Calculated properties

We ran PBEsol+DMFT on NiPt<sub>2</sub>MnFe<sub>2</sub> (P4mm, tetragonal) (remark: not the ground state) and found that its largest lasting moment of a d shell in the paramagnet is 3.573 μB and its largest instantaneous moment of a d shell is 3.729 μB.

We ran PBEsol+DMFT on AlCo<sub>2</sub>Mn (Fm-3m, cubic) and found that its largest lasting moment of a d shell in the paramagnet is 3.189 μB and its largest instantaneous moment of a d shell is 3.422 μB.